Calculated properties

Task: estimate the PET-OMAD-S (machine-learned potential) result for orthorhombic AgMo (space group Cmmm) (-1% uniaxial strain along [001]).
Answer: V/N 15.7 Å3/atom

Q: What does r2SCAN+rVV10 give for trigonal Se?
A: The average electron effective mass is 0.21 m_e.

Task: estimate the PET-OMat-S (machine-learned potential) result for hexagonal NiIr$_2$Fe (space group P-6m2).
Answer: C$_{44}$ 87.43 GPa, Voigt-Reuss-Hill Poisson ratio ν$_{VRH}$ 0.314, longitudinal wave speed c$_L$ in a polycrystal 5.243 km s⁻¹, polycrystalline transverse sound velocity 2.732 km s⁻¹ and θ$_D$ from elastic constants 389.2 K

Task: estimate the GGA-PBEsol result for a sheet of NiMnCl$_4$.
Answer: average nearest-neighbor distance ⟨d$_{NN}$⟩ 2.397 angstrom, vertical distance between the top and bottom atoms 2.748 angstrom, cell length a 3.508 angstrom, lattice parameter b 6.086 angstrom and avg. NN distance at the Mn site (6 neighbors) 2.489 angstrom

Task: estimate the GGA-PBE result for In3Pb2 (space group C2/m).
Answer: average DOS within approximately ±0.2 eV of the Fermi level 0.491 states/eV per atom

Q: What does PBE+U give for NaV6Au2O12 (space group P-3)?
A: The max. atomic spin moment m$_s$ is 1.670 Bohr magnetons.

Q: What does PET-MAD-S 1.6 (machine-learned potential) give for rhombohedral AlInNSb (space group R3m)?
A: The V/N is 21.5 Å3/atom.

Q: What does CHGNet 0.3.0 (machine-learned potential) give for NiAgIn (space group P3m1) (-1% uniaxial strain along [1-100])?
A: The V/N is 16.7 Å3/atom.

Task: estimate the GGA-PBE result for ilmenite SnMgO$_3$ (at 3 GPa).
Answer: V/N 11.5 Å3/atom

Task: estimate the GGA-PBE result for orthorhombic Co$_2$Fe$_2$Mn (space group Fmmm).
Answer: net magnetization 1.79 μ_B/atom

Q: What does MACE-MPA-0 (machine-learned potential) give for B2 RhAl (space group Pm-3m)?
A: The longitudinal wave speed c$_L$ in a polycrystal is 6.548 km s⁻¹, the polycrystalline transverse sound velocity is 3.606 km s⁻¹ and the θ$_D$ from elastic constants is 502.4 K.

Q: What does PET-OMat-S (machine-learned potential) give for Na3As-type Na$_3$P?
A: The polycrystalline shear modulus in the Voigt-Reuss-Hill approximation is 14.33 GPa, the Young's modulus (Voigt–Reuss–Hill average) is 35.85 GPa, the C$_{11}$ is 47.26 GPa, the C$_{12}$ is 18.94 GPa, the C$_{13}$ is 6.62 GPa and the C$_{33}$ is 56.64 GPa.

Q: What does PET-OMAD-S+D3(BJ) (machine-learned potential) give for rhombohedral ordered AlP$_{0.5}$As$_{0.5}$ (space group R3m)?
A: The polycrystalline shear modulus in the Voigt-Reuss-Hill approximation is 38.38 GPa, the Young's modulus (Voigt–Reuss–Hill average) is 99.22 GPa, the C$_{11}$ is 140.2 GPa, the C$_{12}$ is 54.79 GPa, the C$_{13}$ is 45.26 GPa and the C$_{33}$ is 146.9 GPa.

Task: estimate the GW (G0W0 from PBE) result for orthorhombic NbKO$_3$ (started as Pm).
Answer: calculated smallest valence-to-conduction band gap at the same k-point 4.378 eV

Task: estimate the GGA-PBEsol result for orthorhombic TaVGe$_4$ (space group Pmc2$_1$).
Answer: calculated band gap 0.00 eV

Task: estimate the RPBE+D3 result for rhombohedral ordered In$_{0.5}$GaAl$_{0.5}$O$_3$ (space group R3).
Answer: average electron effective mass 0.23 m_e

Q: What does RPBE give for cubic CaTe (space group Fm-3m) (on the lattice of PbTe)?
A: The calculated smallest valence-to-conduction band gap at the same k-point is 2.642 eV.

Task: estimate the GGA-PBEsol result for monoclinic PbSnSeTe (space group P2$_1$/m) (-2.4% biaxial strain in the (100) plane).
Answer: direction-averaged in-plane stress σ$_{ip}$ (positive for tension) -2.444 GPa

Task: estimate the MACE-MPA-0 (machine-learned potential) result for tetragonal GeTiO$_2$Te (space group I4mm) (remark: doubtful: it relaxed to a cell whose proportions differ from the given one's by over 8%; without LO-TO splitting).
Answer: maximum zone-center phonon frequency (no LO-TO splitting) 491 cm^-1

Q: What does PBE+D3(BJ) give for trigonal AlB$_2$P$_3$ (space group P3m1)?
A: The V/N is 15.3 Å3/atom.

Task: estimate the GLLB-SC result for orthorhombic ordered Ge$_{0.5}$Si$_{0.5}$O$_2$ (space group Cmmm).
Answer: calculated smallest valence-to-conduction band gap at the same k-point 5.371 eV

Q: What does GGA-PBEsol give for cubic InAgPdRe (space group F-43m) (at 4 GPa)?
A: The V/N is 16.2 Å3/atom.

Q: What does GGA-PBEsol give for trigonal SiC$_2$ (space group P-3m1) (-1% biaxial strain in the (0001) plane)?
A: The V/N is 8.9 Å3/atom.

Q: What does GGA-PBE give for orthorhombic Cd$_3$Hg$_3$STe$_5$ (space group Pmmm) (on the lattice of Pb3Cd3STe5)?
A: The average nearest-neighbor distance ⟨d$_{NN}$⟩ is 3.028 angstrom and the avg. NN distance at the Hg site (6 neighbors) is 3.140 angstrom.